DFT results

* ThCr2Si2-type GdIr2Si2: HSEsol computed band gap 0.00 eV
* tetragonal HfThCl8 (I-4m2, tetragonal), under biaxial strain of +0.5% in the (110) plane: HSE06 computed smallest direct gap 4.705 eV
* KNaMg2Ge4O10F2 (C2/m): PBEsol (remark: doubtful) hole mass (harmonic mean over directions) 3.113 m_e
* tetragonal In3Ga2Al2N7 (I-4m2, tetragonal): PBEsol (remark: doubtful) mean electronic relative permittivity 6.907, long-wavelength refractive index (mean over directions) 2.628
* tetragonal Pt3Ni2Au (P4/mmm, tetragonal), under an applied pressure of 7.5 GPa: PBEsol net moment 0.35 μB per atom
* τ-manganese aluminum (P4/mmm, tetragonal), uniaxial strain ∥ [100]: -1%: r2SCAN+SOC density of states within about 0.2 eV of the Fermi level 0.501 states/eV per atom, largest spin moment on one atom 2.855 μB, largest orbital moment on one atom, in size 0.012 μB [lab value: unstrained MnAl (τ, P4/mmm): ordered moment 1.94 μB (for Mn)]
* tetragonal HfTiSi (I4/mmm, tetragonal): r2SCAN resistivity at 300 K 34.1 μΩ cm
* tetragonal BaMnGa2Ge (P4/mmm, tetragonal), under biaxial strain of -1.2% in the (100) plane: HSE06 (remark: without LO-TO splitting) top optical phonon 368 cm⁻¹
* orthorhombic ScZnGaSi (Pmmm, orthorhombic), lattice fixed to that of ScZnGaAl: r2SCAN density of states within about 0.2 eV of the Fermi level 0.408 states/eV per atom, Drude plasma energy (mean over directions) 6.716 eV, resistivity times mean free path, ρλ (mean over directions) 9.843 10⁻¹⁶ Ω m²
* orthorhombic ZrVN2 (Pmma, orthorhombic): PBEsol (remark: without LO-TO splitting) top optical phonon 746 cm⁻¹
* Y4NS3 (I4/mmm): HSE06 (remark: without LO-TO splitting) top optical phonon 390 cm⁻¹
* trigonal TiNbSi3C5 (P3m1, trigonal): PBEsol lowest optical phonon at the zone centre (negative if imaginary) 49.48 cm⁻¹